Computed values

F/NH-terminated β-Si₃N₄(0001) (6.0 F/nm², 6.0 NH/nm²), ligand transfer F* + SiCl(CH3)3 → Cl* + SiF(CH3)3, which hands Cl to a top Si atom (originally bonded to 3 N and 1 F), surface area of 1.50 nm² per cell | r2SCAN+rVV10 | length of the new Cl-Si bond in the product: 2.07 Å